DFT results

ordered Ba₀.₈Sr₀.₂SnO₃(001) surface (P4/mmm, tetragonal), terminated by BaO over SnO₂, BaO, SnO₂, BaO, SnO₂ and BaO, from the bulk band edges
functional: r²SCAN
ionization potential: 3.87 eV

BiS2 (P21), (001) surface, ending in Bi over S, from the bulk band edges
functional: r²SCAN+rVV10
ionization potential: 5.11 eV

C₁₀H₄O₄Pb(001) surface (P1̄, triclinic), terminated by Pb (out of PbO) over O (out of HO), H (out of HO), O (out of PbO) and C, from the bulk band edges
functional: HSE
ionization potential: 5.96 eV

BaSrMn2O6 (P63/mmc), (10-11) surface, ending in O (out of BaO3) over Sr, from the bulk band edges
functional: HSE
ionization potential: 6.20 eV

monoclinic copper germanium sulfide(111̄) surface, terminated by 2 S over 2 Cu, from the bulk band edges
functional: r²SCAN
ionization potential: 5.01 eV

Rb₂RuO₄ (rubidium ruthenate) (Pnma, orthorhombic), (101) surface, terminated by a half-occupied layer of O over a half-occupied layer of O and RuO₂, from the bulk band edges
functional: HSE
ionization potential: 5.83 eV

barium copper fluoride (Ba₂CuF₆) (Cmce, orthorhombic), (311) surface, terminated by F over 2 F, from the bulk band edges
functional: r²SCAN
ionization potential: 5.99 eV

bismuth scandium sulfide (BiScS₃) (P2₁/m, monoclinic), (001) surface, terminated by S over Bi, from the bulk band edges
functional: r²SCAN+rVV10
ionization potential: 5.98 eV

Sr4Ga(CN2)N3 (P21/c), (100) surface, ending in N over C, from the bulk band edges
functional: r²SCAN
ionization potential: 5.09 eV

sulvanite (VCu₃S₄), (110) surface, terminated by a half-occupied layer of Cu over S, from the bulk band edges
functional: r²SCAN
ionization potential: 4.72 eV

Ag2Cr2GeS6 (C2/m), (010) surface, ending in GeS2 over AgCr, from the bulk band edges
functional: HSE
ionization potential: 7.02 eV

CuInSeS (Cc), (010) surface, ending in Se over In, from the bulk band edges
functional: r²SCAN
ionization potential: 5.04 eV